First-principles data

compound  symmetry  system  functional  remark  result
In₂O₃ in the amorphous phase  -  In atom (with a share of the trapped electrons; neighbours O at 2.10, 2.18 and 2.26 Å; nearest metal In at 2.85 Å; 2.63 Å from the defect) at interstitial H (charge -1; as a hydroxyl; nearest metals In at 2.6 Å, In at 2.7 Å, In at 2.8 Å, In at 3.5 Å and In at 3.6 Å)  r2SCAN ΔSCF  not checked against measurements; a learned potential made the glass; the structure isn't a minimum in HSE06; it may ionize in a larger cell; metals trap two of the electrons, and in HSE06 such forms are almost never as stable as charge +1; includes a lasting rearrangement of the glass; without the cell's charged background, about 0.2 eV higher per unit of positive charge  In 3d chemical shift in binding energy, referenced to the average of all In sites in the defect-free film -0.15 eV
GaN(0001) with Cl at three quarters of a monolayer relative to the top Ga layer  -  etch step *GaCl + HF(g) → *GaCl-F + H (on 1 N) (HF splitting its H-F bond), initial bond lengths at one Ga site: Ga–N 1.94, 1.95, 1.97 Å, Ga–Cl 2.17 Å, cell area 1.05 nm²  ωB97M-V//r2SCAN+rVV10  not checked against measurements; the polar slab has an unscreened field  ΔE_ads before reaction (negative if bound) -0.43 eV; product energy with respect to the separated reactants 0.47 eV
amorphous In-Ga-Zn oxide (In:Ga:Zn = 3:1:2)  -  O atom (bonded to 1 In, 1 Ga and 2 Zn; 2.70 Å from the defect) at interstitial H (charge -1; as a hydroxyl; nearest metals Ga at 2.3 Å, Zn at 2.5 Å, In at 2.6 Å, In at 2.8 Å and Zn at 2.8 Å)  LAK on r2SCAN geometries  such values missed their lab check; a learned potential made the glass; it may ionize in a larger cell; metals trap two of the electrons, and in HSE06 such forms are almost never as stable as charge +1  C_Q(¹⁷O) -2.66 MHz
W2C  P-31m  In migration by the interstitial mechanism  r²SCAN  -  indium Bader net charge in the minimum-energy state 0.36 e; μ(In) in the lowest-energy state 0 μB; relaxation volume Ω_rel of the lowest-energy state 18.7 Å³; minimum In-C distance in the ground state 2.34 Å; minimum In-W distance in the ground state 2.56 Å